First-principles data

compound; symmetry; method; remark; bulk-to-shear modulus ratio; compressional wave velocity [km s⁻¹]; transverse wave speed c_T [km s⁻¹]; average sound speed v_avg [km s⁻¹]; Debye temperature (Θ_D) [K]; κ_min [W/m·K]
CaYAg2; P4/mmm; r²SCAN; metallic, and in good metals electrons carry most of the heat; 2.49; 3.83; 1.96; 2.20; 226; 0.52
Mg2Au3Al; Cmmm; r²SCAN; metallic, and in good metals electrons carry most of the heat; 3.10; 3.69; 1.75; 1.97; 228; 0.61
Ba2CdAs2; Cmc21; r2SCAN+rVV10; -; 1.74; 3.58; 2.04; 2.27; 212; 0.42
marcasite-type RuP2; Pnnm; r²SCAN; -; 1.31; 8.08; 4.96; 5.48; 668; 1.7
Y2Ni4ZnP3; P-4m2; r²SCAN; metallic, and in good metals electrons carry most of the heat; 2.19; 6.09; 3.25; 3.63; 445; 1.2
SrIrPtAl2; P4/nmm; r²SCAN; metallic, and in good metals electrons carry most of the heat; 2.49; 4.31; 2.20; 2.47; 274; 0.67
ReAl12; Im-3; r²SCAN; metallic, and in good metals electrons carry most of the heat; 1.23; 7.37; 4.60; 5.07; 598; 1.4
Ca2MnO4; I4/mmm; r2SCAN+U; -; 1.60; 8.41; 4.91; 5.44; 718; 2.0
HfTi2Al; P4/mmm; r²SCAN; metallic, and in good metals electrons carry most of the heat; 1.63; 5.22; 3.03; 3.36; 383; 0.92
Y4MgSe7; Cm; r2SCAN+rVV10; -; 2.04; 4.64; 2.53; 2.82; 287; 0.63
Nd4Os6O19; I23; r²SCAN; -; 1.98; 4.64; 2.55; 2.84; 366; 1.0
Zr2Mn3Si4; P21/c; r²SCAN; metallic, and in good metals electrons carry most of the heat; 1.40; 6.37; 3.85; 4.25; 516; 1.3
AgTeO3; P21/m; r²SCAN; -; 2.16; 4.40; 2.35; 2.63; 326; 0.88
Cr3Nb5Se20; Pm; r2SCAN+rVV10; metallic, and in good metals electrons carry most of the heat; 1.54; 3.57; 2.11; 2.33; 248; 0.55
Sc3CoCu; Fmmm; r²SCAN; metallic, and in good metals electrons carry most of the heat; 3.54; 4.87; 2.20; 2.49; 283; 0.75
Mn24Al5; I-43m; r²SCAN; metallic, and in good metals electrons carry most of the heat; 1.22; 5.03; 3.15; 3.47; 434; 1.1